First-principles data

When a CaAu4Ag2(101) slab (I4/mmm) (film thickness 4.3 Å) is calculated with LDA (remark: doubtful: it includes the strain energy of another functional's geometry), the surface energy is 1.38 J/m². When a neutral La-on-Cu antisite in LaCu4In (F-43m) (relative to the pure elements, supercell of 24 atoms) is calculated with LDA (remark: doubtful: it includes the strain energy of another functional's geometry), the defect formation energy is 1.80 eV. We ran PBEsol on a neutral N interstitial defect in Y3SeS2 (P-3m1) (24-atom supercell) and found that its density of states within about 0.4 eV of the Fermi level is 0.386 states/eV per atom. When a Ru-on-Hf substitution in cotunnite HfO2 (1 out of 8) is calculated with LDA (remark: doubtful: it includes the strain energy of another functional's geometry), the substitution energy is 9.95 eV. We ran r²SCAN on a neutral Sb-site vacancy (site 1 of 4) in GaAl3Sb4 (P3m1) (32-atom supercell) and found that its mean outward shift of the defect site's first shell of neighbours is -0.137 Å and its largest shift of a host atom is 0.709 Å. We ran r²SCAN on a Gd2CuO4(100) slab (I4/mmm) (film thickness 5.8 Å) (remark: doubtful: it includes the strain energy of another functional's geometry) and found that its surface energy is 1.39 J/m². When CsBeCl3 (C2/m) is calculated with HSE12, the calculated smallest direct gap is 7.583 eV and the hole mass (harmonic mean over directions) is 4.403 m_e. We ran MS-B86bl on a Sr2CdO3(10-10) slab (P-3m1) (film thickness 12.3 Å) (remark: doubtful: it includes the strain energy of another functional's geometry) and found that its surface energy is 1.13 J/m². We ran r²SCAN on a Cd-on-In substitution in InAl3N4 (Cmmm) (1 out of 4) and found that its lattice constant a is 5.977 Å, its lattice constant b is 8.481 Å, its lattice constant c is 2.978 Å, its mean distance from the doped site to its 6 nearest neighbours is 2.252 Å and its change in volume per atom is 0.298 %. When an Al-on-Ga substitution (site 2 of 3) in La2NiGa8 (Cmmm) (1 out of 24) is calculated with HSE06 (remark: doubtful: it includes the strain energy of another functional's geometry), the substitution energy is 0.21 eV. When Pb substituting for Al (14-fold site) in LuMn4Al8 (C2/m) (1 in 16) is calculated with r²SCAN, the substitution energy is 1.93 eV. When a Bi-on-Cd substitution in Cd2HgO3 (R-3m) (1 out of 8) is calculated with HSE06 (remark: doubtful: it includes the strain energy of another functional's geometry), the substitution energy is 0.73 eV. We ran PBEsol on Cs4RhO4 (C2/m) and found that its bulk modulus is 26 GPa. When Ni5AlSe2 (I4/mmm) is calculated with rVV10, the bulk modulus is 61 GPa. We ran HISS on a Pd-on-Pt substitution in LaPt4Ag (F-43m) (1 out of 16) and found that its density of states within about 0.4 eV of the Fermi level is 0.466 states/eV per atom. When Hg substituting for Tl (site 1 of 4) in Tl4SiS4 (Cc) (1 in 16) is calculated with PBEsol (remark: doubtful), the net spin moment of the cell is 0.259 μB and the largest spin moment on one atom is 0.051 μB. When Cd4ZnSeTe4 (Cm) is calculated with PBEsol, the energy of formation is -0.42 eV per atom. When a Ga4AlSb5(100) slab (I-4) (film thickness 9.7 Å) is calculated with r²SCAN, the ionization potential is 5.00 eV. We ran HSE06 on an Al-on-Zn substitution (site 2 of 2) in Cs2Zn3S4 (Ibam) (1 out of 12) and found that its calculated widest gap near the Fermi level is 3.804 eV and its calculated gap between filled and empty levels is 0.000 eV. We ran HSE06 on a F-on-O substitution in CaLa2O4 (Fd-3m) (1 out of 16) and found that its lattice constant a is 10.12 Å, its mean distance from the doped site to its 4 nearest neighbours is 2.582 Å and its change in volume per atom is -0.380 %. We ran LDA on the (11-20) surface of α-MoB2 (P6/mmm) (4.5 Å film) and found that its density of states within about 0.2 eV of the Fermi level is 0.566 states/eV per atom. When a neutral As-site vacancy (8-fold site) in Ca6As3O2 (I4/mmm) (relative to the pure elements, supercell of 33 atoms) is calculated with MS-B86bl (remark: doubtful: it includes the strain energy of another functional's geometry), the defect formation energy is 1.03 eV. We ran PBEsol on In2GaP2As (Cm) and found that its volume is 24.4 Å³ per atom. When Hf3Rh2PdAl3 (P-62m) is calculated with PBEsol, the calculated band gap is 0.00 eV.